crystal  system  theory  remark  log10 of the ZPE-corrected forward rate constant in s⁻¹ at 125 °C  log10 of the ZPE-corrected forward rate constant in s⁻¹ at 400 °C  log10 k_r (s⁻¹, ZPE-corrected, T = 125 °C)  log10 k_r (s⁻¹, ZPE-corrected, T = 400 °C)
SiO2 on Si(001) (model 4)  Si dangling bond (backed by three Si, a centre of the Pb family) near the interface, 1.3 Å into the Si from interface 1, total charge 0, reaction: Si• + H2 → Si-H + H  LC-ωPBE + transition-state theory with a kT/h prefactor  one path at one site in one model; the released atom ends up bonded, not free; the same calculation in HSE06 missed its lab check  3.3  7.5  6.9  9.6